DFT results

bare W(110), MoOCl4 adsorbed on a full inhibitor layer of butanethiol (bound by BuSH → C4H9* + S* + ½ H2; 2.7 per nm²), less one molecule per cell,, 1.48 nm² cell
functional: optB88-vdW//r2SCAN+rVV10
remark: not checked against measurements
ΔE_ads for the molecularly adsorbed state (negative = stable): -4.70 eV

a-SiO2 (4.1 OH/nm²), tricarbonyl(cycloheptatriene)molybdenum adsorbed on a full inhibitor layer of trimethoxy(propyl)silane (bound by Si(nPr)(OMe)3 + H* → SiC5H13O2* + CH4O; 2.8 per nm²), less one molecule per cell,, A = 1.45 nm² per cell
functional: optB88-vdW//r2SCAN+rVV10
remark: not checked against measurements; one patch of a glass that a learned potential made; the slab has a lower form
ΔE_ads for the molecularly adsorbed state (negative = stable): -1.23 eV

pristine TiN(100), tricarbonyl(trimethylenemethane)ruthenium adsorbed on a full inhibitor layer of benzotriazole (bound by benzotriazole → C6H4N3* + ½ H2; 5.0 per nm²), less one molecule per cell,, A = 1.78 nm² per cell
functional: r2SCAN+rVV10
remark: not checked against measurements
ΔE_ads for the molecularly adsorbed state (negative = stable): -0.44 eV

pristine Mo(110), HfCl4 adsorbed on a full inhibitor layer of bis(dimethylamino)dimethylsilane (bound by SiMe2(NMe2)2 → SiC6H17N2* + ½ H2; 2.0 per nm²), less one molecule per cell,, A = 1.54 nm² per cell
functional: r2SCAN+rVV10
remark: not checked against measurements
ΔE_ads for the molecularly adsorbed state (negative = stable): -2.98 eV

bare Pnma-NiSi(010) (b < a, c), HfCl4 adsorbed on a full inhibitor layer of (dimethylamino)trimethylsilane (bound by SiMe3(NMe2) → SiC5H14N* + ½ H2; 0.9 per nm²), A = 1.13 nm² per cell
functional: optB88-vdW//r2SCAN+rVV10
remark: not checked against measurements; the slab has a lower form
ΔE_ads for the molecularly adsorbed state (negative = stable): -1.49 eV

bare Ru(0001), tetrakis(tert-butoxo)hafnium adsorbed on a full inhibitor layer of pyridine (bound by pyridine → pyridine*; 2.5 per nm²), 1.57 nm² cell
functional: optB88-vdW//r2SCAN+rVV10
remark: not checked against measurements
ΔE_ads for the molecularly adsorbed state (negative = stable): -1.40 eV

a-TiO2 (4.1 OH/nm²), H2 adsorbed on a full inhibitor layer of butanethiol (bound by BuSH + OH* → C4H9S* + H2O; 2.7 per nm²), A = 1.46 nm² per cell
functional: ωB97M-V//r2SCAN+rVV10
remark: r2SCAN+rVV10 missed its lab check on layers' densities and losses; one patch of a glass that a learned potential made
ΔE_ads for the molecularly adsorbed state (negative = stable): -0.11 eV

a-Al2O3 (7.2 OH/nm²), MoO2Cl2 adsorbed on a full inhibitor layer of hexafluoroacetylacetone (enol) (bound by Hhfac + OH* → C5HO2F6* + H2O; 2.7 per nm²), less one molecule per cell,, A = 1.11 nm² per cell
functional: optB88-vdW//r2SCAN+rVV10
remark: not checked against measurements; one patch of a glass that a learned potential made; the slab has a lower form
ΔE_ads for the molecularly adsorbed state (negative = stable): -0.77 eV

bare TiSi2(001) in the C54 phase, tricarbonyl(trimethylenemethane)ruthenium adsorbed on a full inhibitor layer of acetic acid (bound by AcOH → C2H3O2* + H*; 3.2 per nm²), less one molecule per cell,, A = 1.57 nm² per cell
functional: r2SCAN+rVV10
remark: not checked against measurements; the slab has a lower form
ΔE_ads for the molecularly adsorbed state (negative = stable): -0.72 eV

a-Si3N4 with 4.3 NH2/nm² and 4.3 NH/nm², bis(ethylcyclopentadienyl)ruthenium adsorbed on a full inhibitor layer of acetic acid (bound by AcOH + NH2* → C2H3O2* + NH3; 4.3 per nm²), less one molecule per cell,, A = 1.16 nm² per cell
functional: r2SCAN+rVV10
remark: not checked against measurements; one patch of a glass that a learned potential made; the slab has a lower form
ΔE_ads for the molecularly adsorbed state (negative = stable): -0.98 eV

amorphous HfO2 with 6.7 OH per nm², tetrakis(ethylmethylamido)hafnium adsorbed on a full inhibitor layer of bis(dimethylamino)dimethylsilane (bound by SiMe2(NMe2)2 + H* → SiC4H12N* + C2H7N; 1.7 per nm²), 1.19 nm² cell
functional: rev-vdW-DF2//r2SCAN+rVV10
remark: not checked against measurements; one patch of a glass that a learned potential made
ΔE_ads for the molecularly adsorbed state (negative = stable): -0.85 eV

OH-terminated a-MoO3 (4.1 OH/nm²) as a model for molybdenum native oxide, HfCl4 adsorbed on a full inhibitor layer of (dimethylamino)trimethylsilane (bound by SiMe3(NMe2) + H* → SiC3H9* + C2H7N; 2.7 per nm²), A = 1.46 nm² per cell
functional: ωB97M-V//r2SCAN+rVV10
remark: not checked against measurements; one patch of a glass that a learned potential made
ΔE_ads for the molecularly adsorbed state (negative = stable): -1.10 eV

pristine Cu(111), trimethylaluminium adsorbed on a full inhibitor layer of acetic acid (bound by AcOH → C2H3O2* + ½ H2; 6.7 per nm²), less one molecule per cell,, A = 1.48 nm² per cell
functional: optB88-vdW//r2SCAN+rVV10
remark: not checked against measurements; the inhibitors move aside, over an unknown barrier
ΔE_ads for the molecularly adsorbed state (negative = stable): -1.03 eV

hydroxylated m-ZrO2(-111) slab carrying 4.5 bridging OH per nm², tricarbonyl(trimethylenemethane)ruthenium adsorbed on a full inhibitor layer of (dimethylamino)trimethylsilane (bound by SiMe3(NMe2) + H* → SiC3H9* + C2H7N; 3.0 per nm²), A = 1.33 nm² per cell
functional: optB88-vdW//r2SCAN+rVV10
remark: not checked against measurements
ΔE_ads for the molecularly adsorbed state (negative = stable): -0.59 eV